DFT results

compound & system & theory & remark & C_Q (e²qQ/h) of ⁶⁷Zn [MHz] \\
\hline
amorphous In-Ga-Zn oxide (In:Ga:Zn = 1:1:4) & Zn atom (bonded to 5 O; 3.80 Å from the defect) at interstitial H (charge -1; as a hydroxyl; nearest metals Zn at 2.5 Å, Zn at 2.7 Å, Zn at 2.8 Å, Zn at 2.8 Å and Ga at 3.0 Å) & HSE06 on r²SCAN geometries & such values missed their lab check; a learned potential made the glass; metals trap two of the electrons, and in HSE06 such forms are almost never as stable as charge +1 & 27.3 \\